Simulation summary

Mn3Co3Pt2 (P-4m2) by PET-OMat-S (machine-learned potential) -> frequency of the lowest Γ-point optical mode (negative values denote imaginary frequencies) 88.79 cm^-1
SnSeTe, isolated sheet, in the MoSeTe lattice by PBE -> frequency of the lowest Γ-point optical mode (negative values denote imaginary frequencies) 30.88 cm^-1
rhombohedral GaLaO3 (R-3c), +2.4% biaxial strain in the (0001) plane by PET-MAD-S 1.6+D3(BJ) (machine-learned potential) -> frequency of the lowest Γ-point optical mode (negative values denote imaginary frequencies) 73.79 cm^-1
D022 TaGa₃, (001) in-plane biaxial strain of +2% by PET-OMAD-S (machine-learned potential) -> frequency of the lowest Γ-point optical mode (negative values denote imaginary frequencies) 74.46 cm^-1